compound & symmetry & case & theory & remark & result \\
\hline
AlAgMg & Cmcm & same cell size and shape as MgCuAl & DFT-LDA & - & average DOS within approximately ±0.2 eV of the Fermi level 0.279 states/eV per atom \\
Li4CuNF2 & Immm & - & HSE06 hybrid DFT & - & computed bandgap energy 1.81 eV \\
YLaSeTe & R3m & - & HSE06 hybrid DFT & without LO-TO splitting & top zone-centre optical mode 202 cm^-1 \\
Au$_{2}$Ti & I4/mmm & uniaxial strain ∥ [100]: +1.6% & DFT (PBEsol) & - & computed bandgap energy 0.00 eV \\
Ca$_{2}$OTe & P4/nmm & - & r2SCAN meta-GGA & - & formation energy per atom -2.55 eV atom⁻¹ \\
Ca4TaNbP6 & C2 & - & MGGAC & - & average DOS within approximately ±0.4 eV of the Fermi level 0.103 states/eV per atom \\
NbVNi4 & Cmmm & - & SG4 & - & atomic volume 12.0 Å3/atom \\
TiHf$_{2}$N$_{2}$ & R3m & - & M11-L & - & average DOS within approximately ±0.2 eV of the Fermi level 0.550 states/eV per atom \\